r2SCAN+rVV10 gives trigonal ReZnCl6 [P-31c, #163] a rigidity modulus of 12 GPa and an E of 30 GPa.
DFT (r2SCAN) gives Mn2GaPo [P4/nmm] a rigidity modulus of 12 GPa and an E of 32 GPa.
r2SCAN+rVV10 gives monoclinic TaAg2XeF11 [Cm, #8] a rigidity modulus of 13 GPa and an E of 35 GPa.
DFT (r2SCAN) gives orthorhombic CuBS2 [Pmc21, #26] a rigidity modulus of 67.1 GPa and an E of 170 GPa.